Computed values

DFT-r2SCAN gives MoMnIrSi [F-43m] a plasma energy of 2.88 eV, a root mean square (RMS) electron velocity on the Fermi surface of 4.01 ×10⁵ m/s, a ρ0λ product of 25.0 ×10⁻¹⁶ Ω m² and a current spin polarization of 56 %.

DFT-r2SCAN gives Ti4Ru5Zn [P4/mmm] an avg. Bader vol. (Ti) of 9.0 Å^3, an avg. Bader vol. (Ru) of 18.9 Å^3 and an avg. Bader vol. (Zn) of 11.4 Å^3.

r2SCAN shifted to the HSE06 gap gives Cs₂TlIn₃F₁₂ [R3̄m] an ordinary refractive index at 589 nm of 1.53 and a real part of the refractive index for E ∥ c at 589 nm of 1.56.

DFT-r2SCAN gives Ho4NiB14 [P4/mnc] a real part ε1 of the complex permittivity for 633 nm light of 0.23 and an imaginary part of the dielectric function at 633 nm of 13.

r2SCAN+rVV10 predicts that RbAgZrSe₃ [P2₁/m] has an occupied Se 4p band center relative to the valence band maximum of -2.61 eV.

DFT-r2SCAN gives Hf₃Fe₈In [R3m] a computed band gap in the presence of spin-orbit coupling of 0.00 eV.

r2SCAN+rVV10 predicts that Rb₂LiPuCl₆ [Fm3̄m] has a dNN(Li–Cl) of 2.51 Å, a dNN(Pu–Cl) of 2.68 Å and a dNN(Rb–Cl) of 3.67 Å.

DFT-r2SCAN predicts that BaAu3In [Cmcm] has a plasma energy of 3.75 eV, a root mean square (RMS) electron velocity on the Fermi surface of 6.18 ×10⁵ m/s, a ρ0λ product of 24.5 ×10⁻¹⁶ Ω m², an ωp,min of 3.13 eV, a plasma frequency along the direction where it is highest of 4.29 eV and a ρ0λ along the best axis of 18.7 ×10⁻¹⁶ Ω m².